Computed values

formula & space group & theory & result \\
\hline
CuCo$_{2}$Al$_{3}$ & P4/mmm & DFT (PBEsol) & elastic modulus C$_{33}$ 228.0 GPa; elastic modulus C$_{44}$ 134.1 GPa; isotropic Poisson ratio (VRH) 0.253; longitudinal acoustic velocity (polycrystalline average) 7.008 km/s; polycrystalline transverse sound velocity 4.032 km/s; θ$_{D}$^el 586.1 K \\
ZnGePAs & R3m & DFT (PBEsol) & elastic modulus C$_{33}$ 132.6 GPa; elastic modulus C$_{44}$ 31.88 GPa; isotropic Poisson ratio (VRH) 0.277; longitudinal acoustic velocity (polycrystalline average) 4.997 km/s; polycrystalline transverse sound velocity 2.774 km/s; θ$_{D}$^el 332.8 K \\
Pd$_{4}$Mg$_{3}$Al & I4/mmm & DFT (PBEsol) & elastic modulus C$_{33}$ 124.5 GPa; elastic modulus C$_{44}$ 72.07 GPa; isotropic Poisson ratio (VRH) 0.384; longitudinal acoustic velocity (polycrystalline average) 4.661 km/s; polycrystalline transverse sound velocity 2.024 km/s; θ$_{D}$^el 275.3 K \\
Rb2AgF5 & P4/mmm & DFT (PBEsol) & elastic modulus C$_{33}$ 48.82 GPa; elastic modulus C$_{44}$ 5.41 GPa; isotropic Poisson ratio (VRH) 0.338; longitudinal acoustic velocity (polycrystalline average) 2.681 km/s; polycrystalline transverse sound velocity 1.327 km/s; θ$_{D}$^el 164.4 K \\
CaRhGa & P4/nmm & HSE06 hybrid DFT & elastic modulus C$_{33}$ 69.92 GPa; elastic modulus C$_{44}$ 30.44 GPa; isotropic Poisson ratio (VRH) 0.224; longitudinal acoustic velocity (polycrystalline average) 4.394 km/s; polycrystalline transverse sound velocity 2.621 km/s; θ$_{D}$^el 311.1 K \\
Zn$_{2}$Al$_{2}$Se$_{3}$Te$_{2}$ & P-3m1 & rVV10 & elastic modulus C$_{33}$ 58.50 GPa; elastic modulus C$_{44}$ 12.10 GPa; isotropic Poisson ratio (VRH) 0.292 \\
Nb$_{4}$CuIn & I422 & DFT (PBEsol) & elastic modulus C$_{33}$ 265.9 GPa; elastic modulus C$_{44}$ 83.89 GPa; isotropic Poisson ratio (VRH) 0.318; longitudinal acoustic velocity (polycrystalline average) 5.511 km/s; polycrystalline transverse sound velocity 2.847 km/s; θ$_{D}$^el 366.1 K \\
Sc$_{4}$AgAl$_{3}$ & I4/mmm & DFT (PBEsol) & elastic modulus C$_{33}$ 96.73 GPa; elastic modulus C$_{44}$ 80.26 GPa; isotropic Poisson ratio (VRH) 0.308; longitudinal acoustic velocity (polycrystalline average) 5.771 km/s; polycrystalline transverse sound velocity 3.038 km/s; θ$_{D}$^el 378.2 K \\
Ti$_{2}$N$_{2}$O & I4/mmm & r2SCAN meta-GGA & elastic modulus C$_{33}$ 262.3 GPa; elastic modulus C$_{44}$ 29.14 GPa; isotropic Poisson ratio (VRH) 0.382; longitudinal acoustic velocity (polycrystalline average) 8.617 km/s; polycrystalline transverse sound velocity 3.767 km/s; θ$_{D}$^el 523.5 K \\
Ba$_{2}$Sr$_{2}$Cd$_{4}$Si$_{3}$Ge & I4mm & DFT (PBEsol) & elastic modulus C$_{33}$ 68.84 GPa; elastic modulus C$_{44}$ 24.80 GPa; isotropic Poisson ratio (VRH) 0.237; longitudinal acoustic velocity (polycrystalline average) 3.785 km/s; polycrystalline transverse sound velocity 2.223 km/s; θ$_{D}$^el 246.9 K \\
LaSc2In3 & P4/mmm & DFT (PBEsol) & elastic modulus C$_{33}$ 90.38 GPa; elastic modulus C$_{44}$ 56.33 GPa; isotropic Poisson ratio (VRH) 0.316 \\
Co$_{2}$Zn$_{2}$Ge & P-3m1 & DFT (PBEsol) & elastic modulus C$_{33}$ 276.5 GPa; elastic modulus C$_{44}$ 49.95 GPa; ħω_p (directional average) 4.435 eV; basal-plane Drude plasma energy ħω_p 4.968 eV; intraband plasma frequency ω$_{p}$ (E ∥ c) 3.108 eV; ⟨ρλ⟩ (orientational average) 12.05 10⁻¹⁶ Ω m² \\
WNb$_{2}$Mo$_{3}$ & P4/mmm & DFT (PBEsol) & elastic modulus C$_{33}$ 436.3 GPa; elastic modulus C$_{44}$ 83.42 GPa; ħω_p (directional average) 7.542 eV; basal-plane Drude plasma energy ħω_p 7.793 eV; intraband plasma frequency ω$_{p}$ (E ∥ c) 7.012 eV; ⟨ρλ⟩ (orientational average) 7.498 10⁻¹⁶ Ω m² \\
ZnSe$_{2}$C$_{2}$O$_{6}$F$_{6}$ & R-3 & rVV10 & elastic modulus C$_{33}$ 32.37 GPa; elastic modulus C$_{44}$ 6.96 GPa; largest normal-mode wavenumber at the simulation cell's Brillouin-zone center 1100 cm-1; isotropic Poisson ratio (VRH) 0.247 \\
Zn$_{4}$SSe$_{2}$Te & P-4m2 & GAM & elastic modulus C$_{33}$ 67.87 GPa; elastic modulus C$_{44}$ 33.62 GPa; isotropic Poisson ratio (VRH) 0.266; longitudinal acoustic velocity (polycrystalline average) 4.122 km/s; polycrystalline transverse sound velocity 2.329 km/s; θ$_{D}$^el 262.9 K \\
BaTiV$_{2}$O$_{8}$ & P-3m1 & DFT (PBEsol) & elastic modulus C$_{33}$ 101.5 GPa; elastic modulus C$_{44}$ 29.79 GPa; isotropic Poisson ratio (VRH) 0.307; longitudinal acoustic velocity (polycrystalline average) 5.678 km/s; polycrystalline transverse sound velocity 2.996 km/s; θ$_{D}$^el 401.4 K \\